DFT results

α-cristobalite SiO2(101) slab with single (Q3) silanols at a coverage of 4.9 nm⁻², O atom (bonded to C and Ta; one of 5 alike) of intact adsorbed Ta(OEt)5, surface coverage 0.61 nm⁻² by r2SCAN ΔSCF on r2SCAN+rVV10 geometries (remark: not checked against measurements) => core-level O 1s binding-energy shift (relative to O bonded to C and Ta in gaseous Ta(OEt)5) -0.16 eV, initial-state part of the O 1s shift (relative to O bonded to C and Ta in gaseous Ta(OEt)5) 0.53 eV
non-crystalline In–Ga–Zn oxide with [In]:[Ga]:[Zn] = 1:4:1, O atom (neighbours Ga at 1.89 Å (which has 5 O), Ga at 1.97 Å (5 O), Zn at 2.03 Å (4 O), In at 2.29 Å (5 O); 3.65 Å from the defect) at interstitial H (charge -1; as H on metal; nearest metals Ga at 1.8 Å, In at 1.9 Å, Ga at 2.2 Å, Ga at 3.2 Å and Ga at 3.3 Å) by LAK ΔSCF on r2SCAN geometries (remark: not checked against measurements; a learned potential made the glass; usually not the lowest form at this charge; includes a lasting rearrangement of the glass; without the cell's charged background, about 0.2 eV higher per unit of positive charge) => O 1s XPS binding energy shift vs. the mean over O atoms in the defect-free film -0.72 eV